First-principles data

ordered NaCl0.5Br0.5 (R-3m, rhombohedral), neutral Na vacancy defect, relative to the pure elements, supercell of 28 atoms / LDA / formation energy E_f: 4.5 eV
Ti2CN (R-3m, rhombohedral), neutral antisite C on the N sublattice, relative to the pure elements, supercell of 28 atoms / LDA (remark: doubtful: it includes the strain energy of another functional's geometry) / formation energy E_f: 2.4 eV
GaAlAsSb (R3m), neutral Al vacancy, 28-atom cell, from the pure elements / PBE (remark: doubtful: it includes the strain energy of another functional's geometry) / formation energy E_f: 2.4 eV
ordered YAl0.5In0.5N2 (R3m, rhombohedral), neutral antisite Al on the In sublattice, relative to the pure elements, supercell of 32 atoms / PET-OMAD-S (machine-learned potential) / formation energy E_f: -2.1 eV
cristobalite SiO2 (P4_12_12, tetragonal), neutral O vacancy defect, in the oxygen-rich limit, using a cell of 24 atoms / LDA / formation energy E_f: 5.6 eV
Nb3Mo5N8 (Pmm2, orthorhombic), neutral N vacancy defect (site 1 of 4), relative to the pure elements, supercell of 32 atoms / PBE / formation energy E_f: 1.9 eV
zinc blende ZnSe (F-43m, cubic), neutral Se vacancy defect, in the zinc-rich limit, using a cell of 32 atoms / PBE+D3 (remark: doubtful: it includes the strain energy of another functional's geometry) / formation energy E_f: 2.1 eV
Nb3CN2 (P-6m2, hexagonal), neutral N vacancy defect, relative to the pure elements, supercell of 24 atoms / SCAN (remark: doubtful: it includes the strain energy of another functional's geometry) / formation energy E_f: 3.9 eV